DFT results

gaseous C2F5CN, name: pentafluoropropionitrile; CCSD(T)//ωB97X-D3(BJ); IP_vert: 14.08 eV
gaseous WOCl4(PMe3), name: tetrachlorooxo(trimethylphosphine)tungsten; ωB97M-V//ωB97X-D3(BJ) (remark: not checked against measurements); IP_vert: 9.67 eV; ionization energy (adiabatic, cation in loosely held pieces): 8.44 eV; EA_v: 3.04 eV; EA_ad: 3.46 eV; anion vertical detachment energy: 3.76 eV
gaseous CHFClBr, name: bromochlorofluoromethane; r2SCAN-D4//ωB97X-D3(BJ) (remark: this method's mean absolute error is over its lab check's limit); IP_vert: 10.76 eV
gaseous InMe2(GeH3), name: (germyl)dimethylindium; r2SCAN-D4//ωB97X-D3(BJ) (remark: not checked against measurements); IP_vert: 8.51 eV; IE_ad: 7.71 eV; EA_v: 0.24 eV; EA_ad: 0.84 eV; anion vertical detachment energy: 1.52 eV
gaseous c-Si5H10, name: cyclopentasilane; B2GP-PLYP-D3(BJ)//ωB97X-D3(BJ); IP_vert: 9.31 eV; IE_ad: 8.71 eV; EA_ad: 0.16 eV
gaseous GaH2(NEtMe), name: (ethylmethylamido)dihydridogallium; r2SCAN-D4//ωB97X-D3(BJ) (remark: this method's mean absolute error is over its lab check's limit); IP_vert: 8.05 eV
gaseous ZrBr, name: zirconium monobromide; r2SCAN-D4//ωB97X-D3(BJ) (remark: a ground state's spin is unsure); IP_vert: 6.72 eV
gaseous RuI2, name: ruthenium diiodide; ωB97M-V//ωB97X-D3(BJ) (remark: not checked against measurements; unsure, as CCSD(T) disagrees); IP_vert: 9.29 eV
gaseous GeMe3Br, name: bromotrimethylgermane; B2GP-PLYP-D3(BJ)//ωB97X-D3(BJ) (remark: not checked against measurements); IP_vert: 9.80 eV; IE_ad: 9.42 eV
gaseous CH2FCH2, name: 2-fluoroethyl radical; PBE0-D3(BJ)//ωB97X-D3(BJ) (remark: not checked against measurements); IP_vert: 9.27 eV; adiabatic IP (cation undergoes rearrangement): 7.72 eV; EA_v: -0.05 eV; adiabatic electron affinity (anion is a weakly bound complex of fragments): 1.58 eV; VDE (fragmented anion, loosely held together): 3.65 eV
gaseous RuMeCl3, name: trichloro(methyl)ruthenium; CCSD(T)//ωB97X-D3(BJ) (remark: not checked against measurements; a ground state's spin is unsure); IP_vert: 9.14 eV; IE_ad: 9.06 eV; EA_ad: 3.26 eV; anion vertical detachment energy: 3.42 eV
gaseous TiBr4, name: titanium tetrabromide; r2SCAN-D4//ωB97X-D3(BJ); IP_vert: 10.10 eV